Calculated properties

With r2SCAN, we obtain for amorphous In_5Ga_1Zn_6O_x (remark: a learned potential made the glass) a share of Zn atoms with coordination number 3 of 2 %, a share of Zn atoms with coordination number 4 of 75 %, a share of Zn atoms with coordination number 5 of 23 % and a share of Zn atoms with coordination number 6 of 0 %. Calculations on the band of the N-H stretch of NH bonded to two Si (3 modes per cell) on amorphous Si3N4 with 4.3 F and 4.3 NH per nm² (1.2 nm² cell) with rev-vdW-DF2 (remark: one small patch, and a learned potential made the glass) yield a mean length of the stretching bonds of 1.021 Å. With HSE06, we obtain for Zn on In's site in InGaZnO4 (P2/m) (Ga and Zn ordered in rows, charge +1, spin 1, on the In site with 6 O at a mean 2.19 Å, about Cs symmetry, nucleus: In with 6 O at 2.14 to 2.22 Å, 2.19 Å from the atom with the most spin, mean of 2 alike) a quadrupole coupling eQVzz/h of ¹¹⁵In of 188 MHz, a field-gradient asymmetry η of 0.65, a net spin on the atom (in its Voronoi cell) of -0.010 electrons, a net s spin on the atom (in its PAW sphere) of -0.009 electrons, a net p spin on the atom (in its PAW sphere) of -0.008 electrons and a net d spin on the atom (in its PAW sphere) of 0.003 electrons. Calculations on interstitial O in a stack of monoclinic HfO2(010) between Mo(110) electrodes (1.4 Å from the electrode's outer plane at interface 2, 9.4×10¹³ per cm²) with r2SCAN (remark: one site in one model; only its sign was checked against measurements) yield a shift of the electron barrier (positive if the effective work function rises) of 0.09 eV. Calculations on SiFI(ads) → SiF(ads) + I(ads) on NiSi(111) with mixed Ni/Si termination with optB88-vdW//rev-vdW-DF2 (remark: the same calculation in rev-vdW-DF2 missed its lab check; the surface itself rearranges; an adsorbate has partly split; the saddle has no imaginary mode on a rigid slab; the saddle is mainly another motion than the bond's breaking) yield an activation barrier from the adsorbed reactant of 0.17 eV. With r²SCAN ΔSCF on r²SCAN+rVV10 geometries, we obtain for a surface Al atom (bonded to 9 Al, and to O of the adsorbate; 0.2 Å above the adsorbate-free surface's top heavy atom) beside intact adsorbed H2O on bare Al(111) (coverage 0.91 per nm²) (remark: its lab check passed, but had no case like this) a core-level Al 2p3/2 binding energy (from the Fermi level, calibrated to one measured line) of 73.17 eV, a core-level Al 2p3/2 binding-energy shift (relative to the substrate's own line) of 0.52 eV, an initial-state part of the Al 2p3/2 shift (relative to the substrate's own line) of 0.53 eV and a final-state (screening) part of the Al 2p3/2 shift (relative to the substrate's own line) of -0.01 eV. Calculations on antifluorite diiridium phosphide with HSE06 (remark: not checked against measurements; the lattice has imaginary phonons at 295 K in one or more functionals) yield a Fermi surface area summed over both spins of 32.8 Å⁻², a mean Fermi velocity of 13.4 ×10⁵ m/s and a density of states at the Fermi level of 0.217 states/(eV atom). Calculations on off-center F on Ta's site in Ta (Im-3m) with r2SCAN (remark: not checked against measurements) yield a formation energy relative to that of F's most stable site of 1.24 eV. With vdW-DF2, we obtain for AlMe3 adsorbed on Cu(100), with half a layer of Cl in fourfold hollows (c(2×2)) (coverage 0.99 per nm², intact) (remark: not checked against measurements; may include a relaxation of the slab itself) an adsorption energy (against half a free Al2Me6 molecule) of -0.24 eV. Calculations on a zero-bias junction of w-Al₀.₆₇Sc₀.₃₃N(0001) with N-terminated TaN(111) on both sides (8 cation planes thick, ordered alloy with zigzag chains of the rarer cation, rock-salt TaN strained to fit the film, abrupt single-domain model) with r²SCAN+rVV10 (remark: not checked against measurements; the electrode is strained by up to 5.4%; an electrode reconstructed) yield an out-of-plane polarization in the film's middle as a share of the bulk's of 101 %. Calculations on the surface reaction MoO₂I₂_ads → MoO₂I_ads + I_ads on single-crystal Mo(321) with r²SCAN+rVV10//rev-vdW-DF2 (remark: the same calculation in rev-vdW-DF2 missed its lab check; it probably has a faster way to split) yield an activation barrier from the adsorbed reactant of 0.18 eV and an energy of the transition state relative to the gas-phase reactant of -7.64 eV. Calculations on RuO(EtCp) adsorbed on Ru(0001) with RPBE//rev-vdW-DF2 (remark: the same calculation in rev-vdW-DF2 missed its lab check) yield a formation energy (against Ru(s), CH4(g), H2O(g) and H2(g)) of 8.23 eV. With r²SCAN + SOC, we obtain for D019 lanthanum trialuminide (r2SCAN structure) a product ρλ of resistivity and mean free path (constant mean free path, along a) of 38.3 ×10⁻¹⁶ Ω m², a product ρλ of resistivity and mean free path (constant mean free path, along c) of 12.9 ×10⁻¹⁶ Ω m² and a product ρλ of resistivity and mean free path (constant mean free path, from the conductivity's mean over directions) of 23.2 ×10⁻¹⁶ Ω m². Calculations on Al(NMe2)3 adsorbed on bare RuAl(110) (coverage 1.00 per nm², intact) with r²SCAN+rVV10 (remark: this method missed its lab check; counts from the monomer, though the vapour can be largely dimers) yield an adsorption energy (negative if bound) of -3.29 eV. With DLPNO-CCSD(T)/CBS//B3LYP-D4 plus ωB97M-V/SMD solvation with no outer waters and a literature proton hydration energy, we obtain for the dissociation C₄H₆O₆ ⇌ C₄H₅O₆⁻ + H⁺ in water (ligand, in any protonation state: L-tartrate) (remark: the same calculation in ωB97M-V/SMD missed its lab check; the method's mean absolute error on like measurements is 3.2 log units) a pKa at 25 °C of 4.0. Calculations on TiSi2 (Fddd) (C54 structure, axes b < a < c, in shear on (011) along [01-1], other stresses relaxed) with r2SCAN (remark: past the first instability in r2SCAN) yield a lowest phonon frequency (over a small supercell's wavevectors without the translations, negative if imaginary, at 21% shear strain) of -2.29 THz. With ωB97X-D3(BJ), we obtain for the gas-phase reaction in which NH₃ adds oxidatively to the acetylacetonato complex Rh(acac)(CO) to produce RhH(acac)(NH₂)(CO) (acac: acetylacetonate) an activation entropy at 298 K and 1 bar (from separated reactants, singlet path) of -154.0 J/(mol K) and a zero-point contribution to the activation enthalpy (from separated reactants, singlet path) of -1.5 kJ/mol. Calculations on tetragonal (P42/nmc) ZrO2 with Fe on 6.25% of the cation sites and compensating vacancies on 1.56% of the O sites (stress-free, one quasi-random Zr30Fe2O63 cell) with LDA (remark: the same calculation in r2SCAN+rVV10 missed its lab check; the cell is held, and may deform if free) yield a mean static permittivity (at fixed strain) of 40.2, a lowest principal static permittivity (at fixed strain) of 22.4, a middle principal static permittivity (at fixed strain) of 45.8 and a highest principal static permittivity (at fixed strain) of 52.3. Calculations on a Si self-interstitial in titanium monosilicide (#62) with RPBE + dilute-defect thermodynamics (remark: not checked against measurements) yield an effective formation energy at low temperature (stoichiometric crystal) of 4.04 eV. Calculations on the gas-phase dissociative electron attachment e⁻ + GeCl2(NMe2) → GeCl2 + NMe2⁻ with B2GP-PLYP-D3(BJ)//ωB97X-D3(BJ) (remark: not checked against measurements) yield a thermochemical threshold energy at 0 K of 0.85 eV. Calculations on a Zn atom (bonded to 4 O; 3.04 Å from the defect) at an O vacancy holding one H (charge +1; as H on metal; the missing O was bonded to 2 In and 2 Zn; nearest metals In at 2.1 Å, Zn at 2.2 Å, Zn at 2.6 Å, In at 2.6 Å and Zn at 3.3 Å) in indium zinc oxide (amorphous, 2 In per 1 Zn) with r2SCAN (remark: such values missed their lab check; a learned potential made the glass; the sign means little, as η is near 1) yield a quadrupole coupling C_Q of ⁶⁷Zn of 22.6 MHz and a field-gradient asymmetry η of 0.96. With scalar-relativistic MP2, we obtain for an isolated system of one neutral lutetium atom and one neutral thallium atom (lowest electronic state found, head-on collision, by centre-of-mass energy) (remark: not checked against measurements; lacks spin-orbit coupling, which matters here) a distance of closest approach (at 1 eV) of 2.219 Å, a distance of closest approach (at 3 eV) of 2.077 Å, a distance of closest approach (at 10 eV) of 1.835 Å, a distance of closest approach (at 30 eV) of 1.566 Å and a distance of closest approach (at 100 eV) of 1.266 Å. With RPBE on r²SCAN+rVV10 geometries, we obtain for Zn single atom on free-standing 1L h-BN with a four-atom vacancy cluster (one N plus three neighbours) whose 6 rim atoms are substituted by O (remark: not checked against measurements) a barrier to pass through the sheet from where it lands of 1.86 eV. Calculations on the band of the bend of SiH bonded to three Si (4 modes per cell) at the reacting site before the step SiH2Cl2(g) → SiH2Cl* + Cl* (at two bonded surface atoms (bare Si and bare Si)) on otherwise H-passivated (110) surface of Si (1.3 nm² cell) with r²SCAN+rVV10 yield a harmonic wavenumber (intensity-weighted mean) of 631 cm-1 and a harmonic wavenumber with D in place of H of 471 cm-1.